NiCu in Cmmm, at 9 GPa / PBE / mean magnitude of the group velocity on the Fermi surface: 3.354 10⁵ m/s
Cu2S in P43212, +0.5% uniaxial strain along [110] / r2SCAN / average electron effective mass: 0.28 m₀
MgCdZn₆S₈ in P4̄2m, tetragonal / PBE+D3(BJ) (remark: without LO-TO splitting) / highest-frequency Γ mode without LO–TO splitting: 392 cm⁻¹
PdPtSbAs in P3m1, trigonal / PBE / volume per atom: 20 Å³/atom
MnCoAgGe in F4̄3m, cubic / PBEsol / volume per atom: 13 Å³/atom
Pb2ZrTiO6 in I4mm, -2.4% biaxial strain in the (001) plane / r2SCAN (remark: doubtful) / avg. in-plane stress (+ = tension): -3.374 GPa
GaAlBP3 in C2221 / HSE06@PBE / computed lowest direct band-gap energy E_dir: 2.109 eV
FeGa in Pm3̄m, cubic / r2SCAN (remark: doubtful) / elastic stiffness coefficient c11: -60.66 GPa / elastic stiffness coefficient c12: 235.6 GPa / elastic stiffness coefficient c44: -106.8 GPa
GeSn3O4 in P4mm / r2SCAN / average electron effective mass: 0.30 m₀
Ce3In in Pm-3m, -0.75% biaxial strain in the (110) plane / PET-OMat-S (machine-learned potential) / energy difference ΔE with respect to the unstrained lattice: 0.914 meV atom⁻¹ / avg. in-plane stress (+ = tension): -0.708 GPa
Na₃Sb in Pmm2, orthorhombic, +2.4% uniaxial strain along [010] / PBEsol (remark: doubtful) / mean density of states in a window of roughly ±0.2 eV centred on EF: 0.223 states/eV per atom / mean magnitude of the group velocity on the Fermi surface: 6.585 10⁵ m/s
MnCo₂O₄ in I4₁/amd, tetragonal / LDA / volume per atom: 9 Å³/atom
TiWTa₂ in C2/m, monoclinic, C2/m order with 67% unlike pairs / PBE / volume per atom: 17 Å³/atom
NaLiSiH₆ in F4̄3m, cubic / r2SCAN / volume per atom: 9 Å³/atom
KYIn₂As₂ in Pmm2, orthorhombic, at 3 GPa / PBE / cell parameter a: 3.889 Å / cell parameter along the b axis: 4.168 Å / c-axis lattice parameter: 9.831 Å / mass density: 5.288 g/cm^3 / average nearest-neighbor distance: 2.816 Å / mean radius of the first coordination shell around the arsenic site: 3.033 Å
TaWRu₃Co₃ in P4mm, tetragonal / MACE-MPA-0 (machine-learned potential) / elastic stiffness coefficient c44: 163.2 GPa / Voigt-Reuss-Hill Poisson ratio ν_VRH: 0.296 / polycrystalline P-wave velocity: 5.838 km s⁻¹ / speed of sound (shear waves, polycrystal): 3.141 km s⁻¹ / Debye temperature from elastic constants: 439.1 K